Calculated properties

formula; symmetry; functional; remark; formation energy [eV/atom]
Ni3Ti2; C2/m; SevenNet-l3i5 (machine-learned potential); -; -0.4
Sn4AsI5; C2/m; r²SCAN+SOC; doubtful: it includes the strain energy of another functional's geometry; -0.5
CsScCdI6; P312; DFT (PBEsol); -; -1.3
Sc5Co4Ni; P4/mmm; DFT-LDA; doubtful: it includes the strain energy of another functional's geometry; -0.4
B2NAs; Pmn21; RPA@r²SCAN; -; 0.0
Cu4PtIrMg2; I4/mmm; MS2; doubtful: it includes the strain energy of another functional's geometry; -0.2
HgZn3S3Te; R3m; r²SCAN+D4; -; -0.7
Al5CuY; P4/mmm; LAK; doubtful: it includes the strain energy of another functional's geometry; -0.3
SrTiIrGa; F-43m; MACE-MPA-0 (machine-learned potential); -; -0.1
W2SnS5Te; Cm; optPBE-vdW; -; -0.5
Sc2S; P4/nmm; RPA@r²SCAN; doubtful: it includes the strain energy of another functional's geometry; -1.4
Ni4RhNb; F-43m; hybrid DFT (HSE06); -; -0.2
ZnCuNiMg; F-43m; DFT (r2SCAN); -; -0.1
Pd2LaMgLi; I-4m2; DFT (r2SCAN); -; -0.6
Hf2SnSSe5; Cm; rVV10; -; -1.0
V2MgS4O2; Cm; DFT-LDA; doubtful: it includes the strain energy of another functional's geometry; -1.4
L10 MnNi; P4/mmm; SOGGA11; -; 0.0
Mg2LaTaO6; R-3; DFT (r2SCAN); -; -3.1
K2PdO3; C2/m; DFT (PBEsol); -; -1.0
Zn3Ti2Hf; P-3m1; AM05; doubtful: it includes the strain energy of another functional's geometry; -0.2
MgZn3O4; Amm2; r²SCAN+D3(BJ); doubtful: it includes the strain energy of another functional's geometry; -2.0
Au2Ag2Sr; I4/mmm; PET-MAD-S 1.6 (machine-learned potential); -; -0.4
SnZn2Se4; P-42m; OFR2; -; -0.6
Mo5Ta; Cmmm; MACE-MPA-0 (machine-learned potential); -; -0.1